Calculated properties

crystal, space group, case, theory, result
ZrCuPb2, P4/nmm, -, PET-OMat-S (machine-learned potential), lowest q = 0 optical phonon frequency ν_opt (minus sign if imaginary) 22.50 cm^-1
Li2TaNbO6, R-3, -, GGA-PBE, lowest q = 0 optical phonon frequency ν_opt (minus sign if imaginary) -113.8 cm^-1; average high-frequency dielectric constant 5.875; directionally averaged long-wavelength refractive index 2.424; Δn (ne − no) 0.111
Cd4SSeTe2, "Pm, monoclinic", -, Stillinger-Weber (force field), lowest q = 0 optical phonon frequency ν_opt (minus sign if imaginary) 57.95 cm^-1
AsTa, "I41md, tetragonal", "+1.6% biaxial strain in the (001) plane, other dimensions held", GGA-PBEsol, lowest q = 0 optical phonon frequency ν_opt (minus sign if imaginary) 120.1 cm^-1